{"formula": "B3N2P", "sg": "Imm2", "case": "+3.6% biaxial strain in the (100) plane, other dimensions held", "xc": "GFN1-xTB (tight binding)", "calculated band gap E_g [eV]": 2.77}
{"formula": "ordered Mg0.5Zn0.5O", "sg": "R3m", "case": "-2% biaxial strain in the (0001) plane", "xc": "WC", "calculated band gap E_g [eV]": 1.65, "lab value": "Mg0.5Zn0.5O (alloy): band gap = 4.5 eV (film)"}
{"formula": "ordered Hf0.25Ti0.75N", "sg": "Pm-3m", "xc": "HSE", "calculated band gap E_g [eV]": 0.00}
{"formula": "LaNb2Al4", "sg": "I4/mmm", "xc": "optB88-vdW", "calculated band gap E_g [eV]": 0.00}
{"formula": "Au2ZnSiS4", "sg": "Pmn2_1", "xc": "HSE", "calculated band gap E_g [eV]": 2.44}
{"formula": "Hf4C2AsSe", "sg": "P-6m2", "xc": "AM05", "calculated band gap E_g [eV]": 0.00}
{"formula": "Sr2Ru4GaGeAs2", "sg": "Amm2", "xc": "r²SCAN", "calculated band gap E_g [eV]": 0.00}
{"formula": "NaHSe", "sg": "I4mm", "xc": "HSEsol", "calculated band gap E_g [eV]": 2.96}
{"formula": "zinc-blende CdS", "sg": "F-43m", "case": "+3% biaxial strain in the (111) plane", "xc": "DD-PBE0", "calculated band gap E_g [eV]": 1.84, "lab value": "unstrained CdS (sphalerite, F-43m): band gap = 2.42 eV (298 K)"}
{"formula": "ordered CaS0.5Te0.5", "sg": "R-3m", "xc": "LC-ωPBE", "calculated band gap E_g [eV]": 6.75}
{"formula": "InHCl", "sg": "I4/mmm", "case": "at 4 GPa", "xc": "r2SCAN-L", "calculated band gap E_g [eV]": 2.47}
{"formula": "Ti2InN", "sg": "R-3m", "case": "on the lattice of Hf2InN", "xc": "r²SCAN", "calculated band gap E_g [eV]": 0.00, "lab value": "unstrained Ti2InN (Cr2AlC type, P63/mmc): band gap = 0 eV (a metal, no gap)"}